rhombohedral NaZnSc(SO4)3 (R3c)
functional: DFT-r2SCAN
formation energy from the elements: -2.0 eV per atom

trigonal FrMo3O8 (P-3m1)
functional: r²SCAN+U
formation energy from the elements: -2.1 eV per atom

tetragonal Ba3Y2F12 (P4/mbm)
functional: DFT-r2SCAN
formation energy from the elements: -4.3 eV per atom

triclinic C18H38Cl4CrO4Zn2 (P-1)
functional: r²SCAN+rVV10
formation energy from the elements: -0.3 eV per atom

orthorhombic W5CrIr6 (Immm)
functional: DFT-r2SCAN
formation energy from the elements: -0.3 eV per atom

Rb5BiO4F2 (Amm2)
functional: r²SCAN+rVV10
formation energy from the elements: -1.9 eV per atom

monoclinic C2H8N8O6Sr (C2/c)
functional: r²SCAN+rVV10
formation energy from the elements: -0.6 eV per atom

tetragonal Zn2InAl2 (I4/mmm)
functional: DFT-r2SCAN
formation energy from the elements: 0.1 eV per atom